Formula; Symmetry; Case; Method; Surface energy [J/m²]
Bi3Sb4; R-3m, #166; (10-14) surface plane; r²SCAN+D4; 0.38
HgAl2SiAs4; Pmn21; (120) surface; r²SCAN; 0.57
MgFe2As2; P2/c, #13; (1 0 -2) surface plane; r²SCAN; 0.57
Cs4Te2Se3S; Pm; (011) surface; r²SCAN+rVV10; 0.26
Ti6O9(BO3)N; P-6, #174; (20-21) surface plane; r²SCAN; 1.13
Mn4FeGe3; P-31m, #162; (10-12) surface plane; r²SCAN; 1.28
FrPbAt3; R-3c, #167; (21-31) surface plane; r²SCAN+rVV10; 0.24
HgGeSe3; P222_1, #17; (1 0 1) surface plane; r²SCAN+rVV10; 0.39
Y2S3; P6_3/m, #176; (21-30) surface plane; r²SCAN; 0.60
TaNbB4; P6/mmm, #191; (11-24) surface plane; r²SCAN; 1.95
AlSb; P6_3mc, #186; (10-10) surface plane; r²SCAN; 0.73
Zn2SnON2; I-4m2, #119; (1 1 6) surface plane; r²SCAN; 1.51